[transition-state theory on ωB97M-V//r2SCAN+rVV10] Cl-passivated Si(001)-(2×1), reaction SiH2(g) + Cl* → SiH2Cl* (insertion in a surface bond) at a surface Ge atom next to Si, surface cell area 2.36 nm² (remark: not checked against measurements; a higher saddle may lie on the way; a lower path may exist): log10 of the rate constant in s⁻¹ from the adsorbed state at 400 °C = 4.8, log10 of the rate constant in s⁻¹ from the adsorbed state at 600 °C = 6.7, log10 of the rate constant in s⁻¹ from the adsorbed state at 800 °C = 7.8, log10 of the rate constant in s⁻¹ from the adsorbed state at 1000 °C = 8.6
[transition-state theory on rev-vdW-DF2//r2SCAN+rVV10] otherwise clean silicon (001)-(2×1) surface, reaction SiHCl2* → SiHCl* + Cl* (decomposition of an adsorbed fragment; the group's Cl moves to a surface Si atom that is three or more bonds from its site, and its Si atom bonds to a surface Si atom that is two bonds from its site) at the two atoms of one dimer (Si-SiHCl2 and Si-H), surface cell area 2.36 nm² (remark: r2SCAN+rVV10 missed its lab check on barriers; a state with two lone dangling bonds may have a lower, spin-polarized form): lg(k/s⁻¹), path start → TS, at 400 °C = 7.9, lg(k/s⁻¹), path start → TS, at 600 °C = 8.9, lg(k/s⁻¹), path start → TS, at 800 °C = 9.6, lg(k/s⁻¹), path start → TS, at 1000 °C = 10.0
[transition-state theory on RPBE//r2SCAN+rVV10] α-cristobalite SiO2(101) with 4.9 single silanols per nm², reaction O-Si(nPr)(OMe)2* + H2O + H2O → O-Si(nPr)(OH)(OMe)* + MeOH + H2O (co-reactant's ligand exchange; following O-H* + Si(nPr)(OMe)3 → O-Si(nPr)(OMe)2* + MeOH; the grafted Si is bonded to one O of the surface), 1.63 nm² cell (remark: r2SCAN+rVV10 missed its lab check on barriers): log10 of the rate constant in s⁻¹ from the adsorbed state at 100 °C = -9.7, log10 of the rate constant in s⁻¹ from the adsorbed state at 200 °C = -5.3, log10 of the rate constant in s⁻¹ from the adsorbed state at 300 °C = -2.4, log10 of the rate constant in s⁻¹ from the adsorbed state at 400 °C = -0.3